Calculated properties

- bare Ir(111) surface, Ti atom (bonded to 4 Cl, and to 2 Ir of the surface) of intact adsorbed TiCl4, surface coverage 0.98 nm⁻²: r2SCAN ΔSCF on r2SCAN+rVV10 geometries (remark: its lab check passed, but had no case like this; its calibration, in a metal, may not carry over; less sure for a transition metal in a compound) core-level Ti 2p3/2 binding energy (from the Fermi level, calibrated to one measured line) 455.29 eV
- a-In2O3, O atom (bonded to 3 In; 2.22 Å from the defect) at interstitial H (charge +1; as a hydroxyl; nearest metals In at 2.6 Å, In at 2.8 Å, In at 2.9 Å, In at 3.2 Å and In at 3.3 Å): DFT-r2SCAN (remark: such values missed their lab check; a learned potential made the glass) quadrupole coupling C_Q of ¹⁷O 4.04 MHz, field-gradient asymmetry η 0.32
- InGaZnO4 (amorphous, low density, 5.53 g/cm³), O atom (bonded to 3 In at 2.08 to 2.22 Å), no defects, quench #5: LAK on r2SCAN geometries (remark: such values missed their lab check; a learned potential made the glass) quadrupole coupling C_Q of ¹⁷O 1.96 MHz
- single Br_Si defect 2.5 Å beneath the Si-terminated t-WSi2(112) surface: rev-vdW-DF2 (remark: metastable, as a structure with a displaced host atom lies lower) height of Br above the clean surface's top atoms -2.44 Å, displacement of Br from the lattice site 0.08 Å, distance from Br to the nearest W 2.59 Å, distance from Br to the nearest Si 2.72 Å, Bader charge of Br -0.52 e, largest displacement of a host atom 0.49 Å
- gas-phase reaction Hf(OtBu)4 + H2O → Hf(OH)(OtBu)3 + tBuOH: transition-state theory on ωB97M(2)//PBE0-D3(BJ) (remark: not checked against measurements; the saddle lies below the separated products; the reactants first form a complex; the barrier from the reactants' complex may be much higher) log10 of the rate per molecule in s⁻¹ under 100 Pa of the co-reactant (200 °C) 0.4, log10 of the rate per molecule in s⁻¹ under 100 Pa of the co-reactant (300 °C) 0.3, log10 of the rate per molecule in s⁻¹ under 100 Pa of the co-reactant (400 °C) 0.2
- a shorted capacitor of wurtzite Ga0.67Sc0.33N (0001) between Pt(111) electrodes, 8 cation planes thick, ordered alloy with zigzag chains of the rarer cation, fcc Pt strained to fit the film, abrupt single-domain model: RPBE on r2SCAN+rVV10 geometries (remark: the same calculation in r2SCAN+rVV10 missed its lab check; includes any change in the interface's bonding) change in the electron barrier on polarization switching (pointing away from the electrode minus toward it) -0.25 eV
- gaseous SiH3(NSi2H6), name: trisilylamine (TSA): CCSD(T)//ωB97X-D3(BJ) (remark: not checked against measurements; the ion is at best metastable) adiabatic electron affinity -0.76 eV, anion vertical detachment energy 0.99 eV
- gas-phase dissociative ionization e⁻ + RhCp(C2H4)2 → Rh(C2H4)2 + Cp⁺ + 2 e⁻: ωB97M-V//ωB97X-D3(BJ) (remark: not checked against measurements) thermochemical threshold energy at 0 K 11.65 eV